Computed values

crystal  symmetry  method  result
Bi2MnSbO8  Cmmm  r2SCAN+U  Drude plasma energy ħΩ_p 2.29 eV; r.m.s. Fermi speed 3.71 ×10⁵ m/s; ρ·λ 37.4 ×10⁻¹⁶ Ω m²; ωp,min 1.55 eV; largest principal value of ωp 3.15 eV; resistivity × MFP along the best axis 20.0 ×10⁻¹⁶ Ω m²
intermetallic Pr5NiPb3  P63/mcm  r²SCAN  Drude plasma energy ħΩ_p 1.70 eV; r.m.s. Fermi speed 2.15 ×10⁵ m/s; ρ·λ 41.5 ×10⁻¹⁶ Ω m²; ωp,min 1.35 eV; largest principal value of ωp 2.23 eV; resistivity × MFP along the best axis 26.2 ×10⁻¹⁶ Ω m²
Pd6GaGe  P4/mmm  r²SCAN  Drude plasma energy ħΩ_p 3.69 eV; r.m.s. Fermi speed 3.27 ×10⁵ m/s; ρ·λ 13.2 ×10⁻¹⁶ Ω m²; ωp,min 3.58 eV; largest principal value of ωp 3.74 eV; resistivity × MFP along the best axis 13.1 ×10⁻¹⁶ Ω m²
intermetallic La3Ni2Sn7  Cmmm  r²SCAN  Drude plasma energy ħΩ_p 2.79 eV; r.m.s. Fermi speed 4.45 ×10⁵ m/s; ρ·λ 31.0 ×10⁻¹⁶ Ω m²; ωp,min 1.82 eV; largest principal value of ωp 3.20 eV; resistivity × MFP along the best axis 23.5 ×10⁻¹⁶ Ω m²
bismuth indium oxide (Bi2InO6)  P321  r²SCAN  Drude plasma energy ħΩ_p 2.34 eV; r.m.s. Fermi speed 3.88 ×10⁵ m/s; ρ·λ 37.2 ×10⁻¹⁶ Ω m²; ωp,min 1.98 eV; largest principal value of ωp 2.93 eV; resistivity × MFP along the best axis 22.9 ×10⁻¹⁶ Ω m²
intermetallic Sr8PdPtAu2  P2/m  r²SCAN  Drude plasma energy ħΩ_p 2.43 eV; r.m.s. Fermi speed 4.33 ×10⁵ m/s; ρ·λ 37.8 ×10⁻¹⁶ Ω m²; ωp,min 2.16 eV; largest principal value of ωp 2.63 eV; resistivity × MFP along the best axis 33.1 ×10⁻¹⁶ Ω m²
intermetallic Sr3Ag2Au9  Immm  r²SCAN  Drude plasma energy ħΩ_p 3.98 eV; r.m.s. Fermi speed 7.19 ×10⁵ m/s; ρ·λ 24.0 ×10⁻¹⁶ Ω m²; ωp,min 3.45 eV; largest principal value of ωp 4.86 eV; resistivity × MFP along the best axis 16.4 ×10⁻¹⁶ Ω m²
intermetallic Ba2PtAu6Bi  C2/m  r²SCAN  Drude plasma energy ħΩ_p 2.81 eV; r.m.s. Fermi speed 4.94 ×10⁵ m/s; ρ·λ 33.8 ×10⁻¹⁶ Ω m²; ωp,min 2.32 eV; largest principal value of ωp 3.08 eV; resistivity × MFP along the best axis 28.8 ×10⁻¹⁶ Ω m²
intermetallic Ca3Au4Sn  R-3m  r²SCAN  Drude plasma energy ħΩ_p 4.03 eV; r.m.s. Fermi speed 5.67 ×10⁵ m/s; ρ·λ 18.8 ×10⁻¹⁶ Ω m²; ωp,min 3.80 eV; largest principal value of ωp 4.14 eV; resistivity × MFP along the best axis 17.8 ×10⁻¹⁶ Ω m²
intermetallic ZnAl5  P4/mmm  r²SCAN  Drude plasma energy ħΩ_p 10.72 eV; r.m.s. Fermi speed 14.9 ×10⁵ m/s; ρ·λ 6.76 ×10⁻¹⁶ Ω m²; ωp,min 10.14 eV; largest principal value of ωp 11.01 eV; resistivity × MFP along the best axis 6.53 ×10⁻¹⁶ Ω m²
intermetallic SrMgZnSn2  I-4m2  r²SCAN  Drude plasma energy ħΩ_p 2.65 eV; r.m.s. Fermi speed 5.28 ×10⁵ m/s; ρ·λ 40.1 ×10⁻¹⁶ Ω m²; ωp,min 2.51 eV; largest principal value of ωp 2.71 eV; resistivity × MFP along the best axis 39.2 ×10⁻¹⁶ Ω m²
Y4BiTeSe2  P2/m  r2SCAN+rVV10  Drude plasma energy ħΩ_p 3.46 eV; r.m.s. Fermi speed 5.73 ×10⁵ m/s; ρ·λ 24.7 ×10⁻¹⁶ Ω m²; ωp,min 2.83 eV; largest principal value of ωp 3.79 eV; resistivity × MFP along the best axis 20.9 ×10⁻¹⁶ Ω m²
Pu2Ru2CP2  C2/m  r²SCAN  Drude plasma energy ħΩ_p 1.75 eV; r.m.s. Fermi speed 1.75 ×10⁵ m/s; ρ·λ 31.0 ×10⁻¹⁶ Ω m²; ωp,min 1.32 eV; largest principal value of ωp 2.31 eV; resistivity × MFP along the best axis 18.7 ×10⁻¹⁶ Ω m²
Hf6NbSn2  P-62m  r²SCAN  Drude plasma energy ħΩ_p 2.35 eV; r.m.s. Fermi speed 3.16 ×10⁵ m/s; ρ·λ 30.1 ×10⁻¹⁶ Ω m²; ωp,min 1.78 eV; largest principal value of ωp 3.20 eV; resistivity × MFP along the best axis 16.3 ×10⁻¹⁶ Ω m²
protactinium neptunium oxide (Pa2NpO6)  P-3m1  r2SCAN+U  Drude plasma energy ħΩ_p 1.24 eV; r.m.s. Fermi speed 1.62 ×10⁵ m/s; ρ·λ 55.0 ×10⁻¹⁶ Ω m²; ωp,min 0.30 eV; largest principal value of ωp 1.50 eV; resistivity × MFP along the best axis 37.7 ×10⁻¹⁶ Ω m²
Sr2Mg3Ga  R-3m  r²SCAN  Drude plasma energy ħΩ_p 4.36 eV; r.m.s. Fermi speed 5.67 ×10⁵ m/s; ρ·λ 15.5 ×10⁻¹⁶ Ω m²; ωp,min 4.07 eV; largest principal value of ωp 4.88 eV; resistivity × MFP along the best axis 13.4 ×10⁻¹⁶ Ω m²
Cr2FeB2  Immm  r²SCAN  Drude plasma energy ħΩ_p 2.90 eV; r.m.s. Fermi speed 2.69 ×10⁵ m/s; ρ·λ 16.6 ×10⁻¹⁶ Ω m²; ωp,min 2.59 eV; largest principal value of ωp 3.12 eV; resistivity × MFP along the best axis 13.1 ×10⁻¹⁶ Ω m²
intermetallic Rh3AuAl4  P4/mmm  r²SCAN  Drude plasma energy ħΩ_p 5.04 eV; r.m.s. Fermi speed 7.54 ×10⁵ m/s; ρ·λ 15.9 ×10⁻¹⁶ Ω m²; ωp,min 4.91 eV; largest principal value of ωp 5.29 eV; resistivity × MFP along the best axis 14.6 ×10⁻¹⁶ Ω m²
intermetallic CeAu4Cd2  I4/mmm  r²SCAN  Drude plasma energy ħΩ_p 4.40 eV; r.m.s. Fermi speed 5.89 ×10⁵ m/s; ρ·λ 16.0 ×10⁻¹⁶ Ω m²; ωp,min 4.28 eV; largest principal value of ωp 4.63 eV; resistivity × MFP along the best axis 15.1 ×10⁻¹⁶ Ω m²
Ta3MoSeS7  R3m  r2SCAN+rVV10  Drude plasma energy ħΩ_p 2.11 eV; r.m.s. Fermi speed 2.64 ×10⁵ m/s; ρ·λ 32.5 ×10⁻¹⁶ Ω m²; ωp,min 0.42 eV; largest principal value of ωp 2.56 eV; resistivity × MFP along the best axis 22.1 ×10⁻¹⁶ Ω m²
Ca2Ir5InB2  P4/mbm  r²SCAN  Drude plasma energy ħΩ_p 4.33 eV; r.m.s. Fermi speed 6.89 ×10⁵ m/s; ρ·λ 18.9 ×10⁻¹⁶ Ω m²; ωp,min 4.05 eV; largest principal value of ωp 4.85 eV; resistivity × MFP along the best axis 15.4 ×10⁻¹⁶ Ω m²
intermetallic BaRh2Cu  R-3m  r²SCAN  Drude plasma energy ħΩ_p 2.73 eV; r.m.s. Fermi speed 2.72 ×10⁵ m/s; ρ·λ 19.0 ×10⁻¹⁶ Ω m²; ωp,min 0.71 eV; largest principal value of ωp 3.31 eV; resistivity × MFP along the best axis 12.9 ×10⁻¹⁶ Ω m²
intermetallic In5Al  P4/mmm  r²SCAN  Drude plasma energy ħΩ_p 9.35 eV; r.m.s. Fermi speed 13.8 ×10⁵ m/s; ρ·λ 8.18 ×10⁻¹⁶ Ω m²; ωp,min 8.80 eV; largest principal value of ωp 9.61 eV; resistivity × MFP along the best axis 7.80 ×10⁻¹⁶ Ω m²
Ti2RhPtAl2  P-6m2  r²SCAN  Drude plasma energy ħΩ_p 3.47 eV; r.m.s. Fermi speed 3.39 ×10⁵ m/s; ρ·λ 15.6 ×10⁻¹⁶ Ω m²; ωp,min 3.42 eV; largest principal value of ωp 3.58 eV; resistivity × MFP along the best axis 13.3 ×10⁻¹⁶ Ω m²
MgCu5Ga2  P4/mmm  r²SCAN  Drude plasma energy ħΩ_p 7.91 eV; r.m.s. Fermi speed 11.5 ×10⁵ m/s; ρ·λ 9.18 ×10⁻¹⁶ Ω m²; ωp,min 7.25 eV; largest principal value of ωp 8.22 eV; resistivity × MFP along the best axis 8.47 ×10⁻¹⁶ Ω m²
strontium ruthenium antimonide (SrRu4Sb12)  Im-3  r²SCAN  Drude plasma energy ħΩ_p 1.59 eV; r.m.s. Fermi speed 2.56 ×10⁵ m/s; ρ·λ 58.1 ×10⁻¹⁶ Ω m²
tantalum sulfide (Ta3S4)  P63/m  r²SCAN  Drude plasma energy ħΩ_p 1.94 eV; r.m.s. Fermi speed 2.46 ×10⁵ m/s; ρ·λ 40.9 ×10⁻¹⁶ Ω m²; ωp,min 0.80 eV; largest principal value of ωp 3.16 eV; resistivity × MFP along the best axis 16.7 ×10⁻¹⁶ Ω m²
intermetallic V4Cr3Fe2  P-3m1  r²SCAN  Drude plasma energy ħΩ_p 2.36 eV; r.m.s. Fermi speed 1.87 ×10⁵ m/s; ρ·λ 19.9 ×10⁻¹⁶ Ω m²; ωp,min 1.34 eV; largest principal value of ωp 2.73 eV; resistivity × MFP along the best axis 14.7 ×10⁻¹⁶ Ω m²
intermetallic Mg2Rh2PdZn5  P4/mbm  r²SCAN  Drude plasma energy ħΩ_p 4.05 eV; r.m.s. Fermi speed 5.13 ×10⁵ m/s; ρ·λ 16.9 ×10⁻¹⁶ Ω m²; ωp,min 3.64 eV; largest principal value of ωp 4.76 eV; resistivity × MFP along the best axis 13.5 ×10⁻¹⁶ Ω m²
Ba2AuAl4Si3  P-4m2  r²SCAN  Drude plasma energy ħΩ_p 3.48 eV; r.m.s. Fermi speed 6.04 ×10⁵ m/s; ρ·λ 27.6 ×10⁻¹⁶ Ω m²; ωp,min 1.41 eV; largest principal value of ωp 4.15 eV; resistivity × MFP along the best axis 20.0 ×10⁻¹⁶ Ω m²
intermetallic TaW3  Cm  r²SCAN  Drude plasma energy ħΩ_p 5.91 eV; r.m.s. Fermi speed 7.84 ×10⁵ m/s; ρ·λ 12.6 ×10⁻¹⁶ Ω m²; ωp,min 5.83 eV; largest principal value of ωp 6.04 eV; resistivity × MFP along the best axis 12.1 ×10⁻¹⁶ Ω m²
Nb5RhIr4  P4/mmm  r²SCAN  Drude plasma energy ħΩ_p 7.14 eV; r.m.s. Fermi speed 6.35 ×10⁵ m/s; ρ·λ 6.45 ×10⁻¹⁶ Ω m²; ωp,min 6.37 eV; largest principal value of ωp 7.49 eV; resistivity × MFP along the best axis 5.73 ×10⁻¹⁶ Ω m²